Q: What does MACE-MPA-0 (machine-learned potential) give for TiNb2AlC2 [P6_3/mmc, hexagonal] (with the lattice vectors of TiMo2AlC2)?
A: The bulk modulus is 317 GPa.

Q: What does PBEsol give for Lu2CoCuO6 [R-3, rhombohedral] (with the lattice vectors of La2CoCuO6)?
A: The net magnetic moment is 0.2 μB per atom.